Crystal	Case	Theory	Energy of the highest occupied orbital at an internuclear distance of 2.4 Å [eV]
an isolated pair of neutral Ga and Pb atoms	lowest electronic state found	scalar-relativistic r²SCAN	-4.68